* ScF3(100) (5-fold-coordinated site), ligand transfer F* + BBr3 → Br* + BFBr2, which hands Br to a top Sc atom (originally bonded to 5 F), periodic surface cell, 1.62 nm² in area: r²SCAN+rVV10 (remark: the saddle covers only a later part of the step) Bader charge of the reacting Sc atom at the transition state 2.26 e, Bader charge of the reacting F atom at the transition state -0.88 e, Bader charge of the reacting B atom at the transition state 1.91 e, Bader charge of the reacting Br atom at the transition state -0.60 e